Computed values

PBEsol+D3(BJ) predicts that ordered InSe₀.₆₂₅S₀.₃₇₅ (Cm) (remark: doubtful: it includes the strain energy of another functional's geometry) has a mixing enthalpy with respect to R-3m InS and R-3m InSe of 2.560 meV per atom.